Simulation summary

DFT-LDA run on ZrSnS₄ (C2/m), freestanding sheet, 2L (remark: doubtful: the gap is so narrow that the bands may be crossed or inverted) finished: calculated Eg (direct) = 0.578 eV
GGA-PBEsol run on Cs2PtI6 (Fm-3m) finished: heat of formation = -1.05 eV atom⁻¹
HSE06@PBE run on BiSb₃SeSTe₄, freestanding sheet finished: calculated band gap = 1.08 eV
r2SCAN meta-GGA run on B2 TiRu (110) surface, 8.6 Å thick film finished: workfunction = 4.65 eV